Calculations on the reaction O-W(NtBu)2(NMe2)* + OH → O-W(NtBu)2(OH)* + NMe2 (ligand's substitution by a radical; following O-H* + W(NtBu)2(NMe2)2 → O-W(NtBu)2(NMe2)* + HNMe2; the grafted W is bonded to one O of the surface) on hydroxylated α-cristobalite SiO2(101) with 4.9 single silanols per nm² (surface cell area 1.63 nm²) with r²SCAN+rVV10 (remark: not checked against measurements; the surface has already gained unpaired spins) yield an adsorption energy before reaction (negative if bound) of -2.00 eV.